Computed values

Calculations on an In atom (bonded to 5 O; 2.44 Å from the defect) at an O vacancy (charge +2; the missing O was bonded to 2 In and 2 Zn; nearest metals Zn at 2.0 Å, In at 2.4 Å, Zn at 2.6 Å, In at 2.9 Å and Zn at 3.3 Å) in amorphous InZnO_x (In/Zn = 1/5) with DFT (r2SCAN) (remark: not checked against measurements; a learned potential made the glass; without the cell's charged background, about 0.2 eV higher per unit of positive charge; with the core hole its sign may differ) yield an initial-state indium 1s core-electron binding energy minus its mean value in the film without defects of 0.35 eV and an initial-state In 1s core-level binding energy shift relative to the same atom in the defect-free structure of -0.04 eV.
Calculations on an In atom (with a share of the trapped electrons; neighbours O at 2.12, 2.13 and 2.14 Å; nearest metal In at 2.88 Å; 1.76 Å from the defect) at an O vacancy (charge 0; the missing O was bonded to 3 In; nearest metals In at 1.8 Å, In at 2.0 Å, In at 2.6 Å, In at 3.5 Å and In at 3.8 Å) in amorphous In2O3 with DFT (r2SCAN) (remark: not checked against measurements; a learned potential made the glass; the structure isn't a minimum in HSE06; with the core hole its sign may differ) yield an initial-state indium 1s core-electron binding energy minus its mean value in the film without defects of 0.39 eV and an initial-state In 1s core-level binding energy shift relative to the same atom in the defect-free structure of 0.55 eV.